Relaxed structures from a DFT study of H2 adsorbed on Al/Rh-terminated RhAl(110) precovered with 15.8 Al per nm²

They can include metastable forms and reference structures, such as a clean host or a free molecule. Learned potentials proposed many of the starting structures, and made any amorphous part.

A slab (Al48H2Rh32), relaxed in rev-vdW-DF2 with the first 32 atoms held:
82
Lattice="10.3569 0 0 -3.4523 9.7646 0 0 0 25" pbc="T T F"
Rh 0.863 1.221 6
Al 3.452 1.221 6
Rh 6.042 1.221 6
Al 8.631 1.221 6
Al 0 3.662 6
Rh 2.589 3.662 6
Al 5.178 3.662 6
Rh 7.768 3.662 6
Rh -0.863 6.103 6
Al 1.726 6.103 6
Rh 4.315 6.103 6
Al 6.905 6.103 6
Al -1.726 8.544 6
Rh 0.863 8.544 6
Al 3.452 8.544 6
Rh 6.042 8.544 6
Al 0 0 8.114
Rh 2.589 0 8.114
Al 5.178 0 8.114
Rh 7.768 0 8.114
Rh -0.863 2.441 8.114
Al 1.726 2.441 8.114
Rh 4.315 2.441 8.114
Al 6.905 2.441 8.114
Al -1.726 4.882 8.114
Rh 0.863 4.882 8.114
Al 3.452 4.882 8.114
Rh 6.042 4.882 8.114
Rh -2.589 7.324 8.114
Al 0 7.324 8.114
Rh 2.589 7.324 8.114
Al 5.179 7.324 8.114
Rh 0.847 1.226 10.202
Al 3.46 1.23 10.22
Rh 6.055 1.218 10.222
Al -0.013 3.65 10.235
Rh 2.596 3.66 10.19
Rh 7.763 3.66 10.231
Rh -0.879 6.108 10.202
Al 1.733 6.112 10.22
Rh 4.329 6.1 10.221
Al -1.739 8.532 10.235
Rh 0.87 8.543 10.19
Rh 6.037 8.543 10.231
Al 8.629 1.219 10.283
Al 5.187 3.665 10.262
Al 6.903 6.101 10.282
Al 3.461 8.547 10.262
Al -0.005 0.026 12.318
Rh 2.592 0.005 12.287
Al 6.917 2.422 12.333
Al 1.729 2.451 12.308
Al -1.731 4.908 12.317
Rh 0.866 4.887 12.285
Al 3.45 4.864 12.305
Al 0.003 7.333 12.307
Al 5.192 7.304 12.332
Al 1.724 9.746 12.307
Rh 4.3 2.437 12.379
Rh 2.573 7.319 12.375
Rh -0.846 2.459 12.452
Rh 6.039 4.864 12.463
Rh -2.572 7.341 12.452
Rh 4.313 9.746 12.466
Al 1.819 5.902 14.447
Al 3.544 1.019 14.452
Al -0.143 4.12 14.52
Al -1.87 9.002 14.52
Al 5.449 2.87 14.708
Al 3.723 7.753 14.7
Al 6.414 0.443 14.818
Al 0.649 1.685 14.825
Al 2.728 3.461 14.833
Al 4.689 5.326 14.813
Al -1.077 6.567 14.825
Al 1.002 8.342 14.832
Al 8.314 2.312 14.874
Al 7.345 4.727 14.858
Al 6.587 7.194 14.876
Al 5.62 9.61 14.862
H 2.781 6.023 17.872
H 3.048 5.85 18.554

A slab (Al48H2Rh32), relaxed in rev-vdW-DF2 with the first 32 atoms held:
82
Lattice="10.3569 0 0 -3.4523 9.7646 0 0 0 25" pbc="T T F"
Rh 0.863 1.221 6
Al 3.452 1.221 6
Rh 6.042 1.221 6
Al 8.631 1.221 6
Al 0 3.662 6
Rh 2.589 3.662 6
Al 5.178 3.662 6
Rh 7.768 3.662 6
Rh -0.863 6.103 6
Al 1.726 6.103 6
Rh 4.315 6.103 6
Al 6.905 6.103 6
Al -1.726 8.544 6
Rh 0.863 8.544 6
Al 3.452 8.544 6
Rh 6.042 8.544 6
Al 0 0 8.114
Rh 2.589 0 8.114
Al 5.178 0 8.114
Rh 7.768 0 8.114
Rh -0.863 2.441 8.114
Al 1.726 2.441 8.114
Rh 4.315 2.441 8.114
Al 6.905 2.441 8.114
Al -1.726 4.882 8.114
Rh 0.863 4.882 8.114
Al 3.452 4.882 8.114
Rh 6.042 4.882 8.114
Rh -2.589 7.324 8.114
Al 0 7.324 8.114
Rh 2.589 7.324 8.114
Al 5.179 7.324 8.114
Rh 0.851 1.224 10.196
Al 3.463 1.232 10.226
Rh 6.05 1.22 10.226
Al -0.012 3.649 10.227
Rh 2.601 3.658 10.194
Rh 7.76 3.662 10.227
Rh -0.875 6.107 10.196
Al 1.737 6.115 10.226
Rh 4.325 6.102 10.226
Al -1.738 8.532 10.228
Rh 0.875 8.541 10.195
Rh 6.034 8.544 10.227
Al 8.626 1.219 10.275
Al 5.184 3.663 10.272
Al 6.9 6.101 10.275
Al 3.458 8.546 10.273
Al -0.002 0.024 12.311
Rh 2.589 0.001 12.28
Al 1.726 2.442 12.305
Al 6.906 2.439 12.336
Al -1.728 4.906 12.311
Rh 0.863 4.883 12.279
Al 3.454 4.86 12.308
Al 0.001 7.325 12.306
Al 5.18 7.321 12.337
Al 1.727 9.742 12.31
Rh 4.299 2.431 12.416
Rh -0.847 2.453 12.424
Rh -2.573 7.335 12.424
Rh 2.573 7.314 12.416
Rh 6.042 4.88 12.458
Rh 4.315 9.763 12.458
Al 3.571 0.9 14.476
Al -0.122 4.008 14.483
Al 1.845 5.783 14.472
Al -1.849 8.89 14.483
Al 6.439 0.311 14.829
Al 0.68 1.57 14.822
Al 8.336 2.183 14.816
Al 5.469 2.73 14.798
Al 2.768 3.339 14.818
Al 7.366 4.601 14.834
Al 4.713 5.194 14.829
Al -1.047 6.452 14.82
Al 6.61 7.065 14.817
Al 3.742 7.612 14.8
Al 1.041 8.22 14.822
Al 5.639 9.483 14.834
H 2.456 5.143 17.91
H 2.768 4.861 18.533

A slab (Al48H2Rh32), relaxed in rev-vdW-DF2 with the first 32 atoms held:
82
Lattice="10.3569 0 0 -3.4523 9.7646 0 0 0 25" pbc="T T F"
Rh 0.863 1.221 6
Al 3.452 1.221 6
Rh 6.042 1.221 6
Al 8.631 1.221 6
Al 0 3.662 6
Rh 2.589 3.662 6
Al 5.178 3.662 6
Rh 7.768 3.662 6
Rh -0.863 6.103 6
Al 1.726 6.103 6
Rh 4.315 6.103 6
Al 6.905 6.103 6
Al -1.726 8.544 6
Rh 0.863 8.544 6
Al 3.452 8.544 6
Rh 6.042 8.544 6
Al 0 0 8.114
Rh 2.589 0 8.114
Al 5.178 0 8.114
Rh 7.768 0 8.114
Rh -0.863 2.441 8.114
Al 1.726 2.441 8.114
Rh 4.315 2.441 8.114
Al 6.905 2.441 8.114
Al -1.726 4.882 8.114
Rh 0.863 4.882 8.114
Al 3.452 4.882 8.114
Rh 6.042 4.882 8.114
Rh -2.589 7.324 8.114
Al 0 7.324 8.114
Rh 2.589 7.324 8.114
Al 5.179 7.324 8.114
Rh 0.846 1.226 10.212
Al 3.453 1.221 10.217
Rh 6.058 1.216 10.213
Al -0.012 3.653 10.246
Rh 2.59 3.662 10.188
Al 5.19 3.67 10.248
Rh 7.767 3.662 10.235
Rh -0.88 6.108 10.211
Al 1.727 6.103 10.216
Rh 4.332 6.098 10.213
Al -1.738 8.536 10.246
Rh 0.864 8.544 10.188
Rh 6.041 8.544 10.234
Al 3.464 8.553 10.248
Al 8.631 1.22 10.288
Al 6.904 6.103 10.287
Rh 2.599 0.003 12.319
Al 10.344 0.027 12.325
Rh 4.305 2.438 12.323
Al 6.918 2.414 12.326
Al 1.731 2.455 12.309
Rh 0.873 4.886 12.317
Al 3.447 4.868 12.309
Al 8.618 4.91 12.325
Al 0.006 7.338 12.307
Rh 2.579 7.32 12.323
Al 5.191 7.297 12.326
Al 1.72 9.75 12.309
Rh -0.851 2.465 12.471
Rh 6.03 4.859 12.472
Rh -2.577 7.347 12.468
Rh 4.304 9.741 12.471
Al 3.457 1.212 14.435
Al 1.729 6.094 14.433
Al 5.386 3.038 14.601
Al -0.202 4.272 14.59
Al 3.659 7.919 14.602
Al -1.929 9.155 14.595
Al 6.342 0.598 14.819
Al 0.57 1.83 14.822
Al 4.616 5.481 14.819
Al -1.158 6.711 14.813
Al 8.254 2.449 14.889
Al 2.596 3.653 14.851
Al 7.288 4.862 14.889
Al 6.528 7.331 14.886
Al 0.868 8.534 14.854
Al 5.561 9.745 14.885
H 0.268 6.064 17.916
H -0.082 6.32 18.531

A slab (Al48H2Rh32), relaxed in rev-vdW-DF2 with the first 32 atoms held:
82
Lattice="10.3569 0 0 -3.4523 9.7646 0 0 0 25" pbc="T T F"
Rh 0.863 1.221 6
Al 3.452 1.221 6
Rh 6.042 1.221 6
Al 8.631 1.221 6
Al 0 3.662 6
Rh 2.589 3.662 6
Al 5.178 3.662 6
Rh 7.768 3.662 6
Rh -0.863 6.103 6
Al 1.726 6.103 6
Rh 4.315 6.103 6
Al 6.905 6.103 6
Al -1.726 8.544 6
Rh 0.863 8.544 6
Al 3.452 8.544 6
Rh 6.042 8.544 6
Al 0 0 8.114
Rh 2.589 0 8.114
Al 5.178 0 8.114
Rh 7.768 0 8.114
Rh -0.863 2.441 8.114
Al 1.726 2.441 8.114
Rh 4.315 2.441 8.114
Al 6.905 2.441 8.114
Al -1.726 4.882 8.114
Rh 0.863 4.882 8.114
Al 3.452 4.882 8.114
Rh 6.042 4.882 8.114
Rh -2.589 7.324 8.114
Al 0 7.324 8.114
Rh 2.589 7.324 8.114
Al 5.179 7.324 8.114
Rh 0.849 1.225 10.199
Al 3.462 1.232 10.222
Rh 6.053 1.219 10.223
Al -0.012 3.65 10.232
Rh 2.598 3.659 10.192
Rh 7.762 3.661 10.229
Rh -0.877 6.108 10.199
Al 1.736 6.114 10.223
Rh 4.327 6.101 10.224
Al -1.739 8.532 10.231
Rh 0.872 8.541 10.192
Rh 6.036 8.543 10.229
Al 8.628 1.219 10.279
Al 5.186 3.664 10.267
Al 6.902 6.101 10.28
Al 3.459 8.546 10.267
Al -0.003 0.025 12.314
Rh 2.59 0.003 12.281
Al 1.728 2.447 12.306
Al 6.913 2.429 12.335
Al -1.729 4.907 12.314
Rh 0.865 4.886 12.282
Al 3.452 4.862 12.308
Al 0.002 7.329 12.306
Al 5.187 7.311 12.335
Al 1.726 9.744 12.306
Rh 4.299 2.435 12.396
Rh -0.846 2.456 12.44
Rh -2.573 7.338 12.44
Rh 2.573 7.317 12.398
Rh 6.041 4.871 12.461
Rh 4.315 9.753 12.46
Al 3.56 0.961 14.458
Al -0.133 4.067 14.501
Al 1.834 5.843 14.463
Al -1.858 8.95 14.501
Al 5.461 2.805 14.748
Al 6.429 0.383 14.818
Al 0.665 1.631 14.823
Al 2.751 3.401 14.824
Al 7.357 4.67 14.848
Al 4.703 5.265 14.82
Al -1.06 6.514 14.824
Al 3.734 7.687 14.752
Al 1.026 8.284 14.824
Al 5.63 9.552 14.847
Al 8.326 2.254 14.855
Al 6.601 7.136 14.852
H 4.403 0.622 17.899
H 4.699 0.405 18.556

A slab (Al48H2Rh32), relaxed in rev-vdW-DF2 with the first 32 atoms held:
82
Lattice="10.3569 0 0 -3.4523 9.7646 0 0 0 25" pbc="T T F"
Rh 0.863 1.221 6
Al 3.452 1.221 6
Rh 6.042 1.221 6
Al 8.631 1.221 6
Al 0 3.662 6
Rh 2.589 3.662 6
Al 5.178 3.662 6
Rh 7.768 3.662 6
Rh -0.863 6.103 6
Al 1.726 6.103 6
Rh 4.315 6.103 6
Al 6.905 6.103 6
Al -1.726 8.544 6
Rh 0.863 8.544 6
Al 3.452 8.544 6
Rh 6.042 8.544 6
Al 0 0 8.114
Rh 2.589 0 8.114
Al 5.178 0 8.114
Rh 7.768 0 8.114
Rh -0.863 2.441 8.114
Al 1.726 2.441 8.114
Rh 4.315 2.441 8.114
Al 6.905 2.441 8.114
Al -1.726 4.882 8.114
Rh 0.863 4.882 8.114
Al 3.452 4.882 8.114
Rh 6.042 4.882 8.114
Rh -2.589 7.324 8.114
Al 0 7.324 8.114
Rh 2.589 7.324 8.114
Al 5.179 7.324 8.114
Rh 0.846 1.226 10.211
Al 3.453 1.222 10.216
Rh 6.058 1.216 10.213
Al -0.012 3.653 10.246
Rh 2.59 3.662 10.188
Al 5.19 3.67 10.248
Rh 7.767 3.662 10.234
Rh -0.88 6.108 10.212
Al 1.727 6.104 10.217
Rh 4.332 6.098 10.213
Al -1.738 8.535 10.246
Rh 0.864 8.544 10.188
Rh 6.041 8.544 10.235
Al 3.464 8.552 10.249
Al 8.63 1.22 10.287
Al 6.904 6.103 10.288
Rh 2.599 0.003 12.315
Al 10.344 0.028 12.325
Rh 4.305 2.438 12.325
Al 6.918 2.415 12.326
Al 1.732 2.455 12.307
Rh 0.872 4.886 12.318
Al 3.447 4.868 12.309
Al 8.618 4.91 12.325
Al 0.005 7.337 12.309
Rh 2.579 7.32 12.325
Al 5.192 7.297 12.327
Al 1.721 9.75 12.309
Rh -0.851 2.465 12.468
Rh 6.03 4.859 12.471
Rh -2.577 7.348 12.472
Rh 4.304 9.741 12.472
Al 3.459 1.204 14.433
Al 1.734 6.086 14.435
Al 5.388 3.031 14.605
Al -0.2 4.266 14.591
Al 3.662 7.914 14.605
Al -1.926 9.148 14.586
Al 6.345 0.593 14.82
Al 0.571 1.823 14.813
Al 4.619 5.475 14.819
Al -1.153 6.706 14.823
Al 8.256 2.444 14.886
Al 2.6 3.644 14.855
Al 7.29 4.858 14.884
Al 6.53 7.326 14.891
Al 0.875 8.528 14.851
Al 5.564 9.74 14.889
H 1.991 1.02 17.903
H 1.687 1.25 18.552

A slab (Al48H2Rh32), relaxed in rev-vdW-DF2 with the first 32 atoms held:
82
Lattice="10.3569 0 0 -3.4523 9.7646 0 0 0 25" pbc="T T F"
Rh 0.863 1.221 6
Al 3.452 1.221 6
Rh 6.042 1.221 6
Al 8.631 1.221 6
Al 0 3.662 6
Rh 2.589 3.662 6
Al 5.178 3.662 6
Rh 7.768 3.662 6
Rh -0.863 6.103 6
Al 1.726 6.103 6
Rh 4.315 6.103 6
Al 6.905 6.103 6
Al -1.726 8.544 6
Rh 0.863 8.544 6
Al 3.452 8.544 6
Rh 6.042 8.544 6
Al 0 0 8.114
Rh 2.589 0 8.114
Al 5.178 0 8.114
Rh 7.768 0 8.114
Rh -0.863 2.441 8.114
Al 1.726 2.441 8.114
Rh 4.315 2.441 8.114
Al 6.905 2.441 8.114
Al -1.726 4.882 8.114
Rh 0.863 4.882 8.114
Al 3.452 4.882 8.114
Rh 6.042 4.882 8.114
Rh -2.589 7.324 8.114
Al 0 7.324 8.114
Rh 2.589 7.324 8.114
Al 5.179 7.324 8.114
Rh 0.851 1.224 10.196
Al 3.463 1.232 10.226
Rh 6.05 1.22 10.226
Al -0.012 3.649 10.227
Rh 2.601 3.658 10.194
Rh 7.76 3.662 10.227
Rh -0.875 6.107 10.196
Al 1.737 6.115 10.226
Rh 4.325 6.102 10.226
Al -1.738 8.532 10.228
Rh 0.875 8.541 10.195
Rh 6.034 8.544 10.227
Al 8.626 1.219 10.275
Al 5.184 3.663 10.272
Al 6.9 6.101 10.275
Al 3.458 8.546 10.273
Al -0.002 0.024 12.311
Rh 2.589 0.001 12.28
Al 1.726 2.442 12.305
Al 6.906 2.439 12.336
Al -1.728 4.906 12.311
Rh 0.863 4.883 12.279
Al 3.454 4.86 12.308
Al 0.001 7.325 12.306
Al 5.18 7.321 12.337
Al 1.727 9.742 12.31
Rh 4.299 2.431 12.416
Rh -0.847 2.453 12.424
Rh -2.573 7.335 12.424
Rh 2.573 7.314 12.416
Rh 6.042 4.88 12.458
Rh 4.315 9.763 12.458
Al 3.571 0.9 14.476
Al -0.122 4.008 14.483
Al 1.845 5.783 14.472
Al -1.849 8.89 14.483
Al 6.439 0.311 14.829
Al 0.68 1.57 14.822
Al 8.336 2.183 14.816
Al 5.469 2.73 14.798
Al 2.768 3.339 14.818
Al 7.366 4.601 14.834
Al 4.713 5.194 14.829
Al -1.047 6.452 14.82
Al 6.61 7.065 14.817
Al 3.742 7.612 14.8
Al 1.041 8.22 14.822
Al 5.639 9.483 14.834
H 2.626 5.003 18.04
H 3.028 4.751 18.623
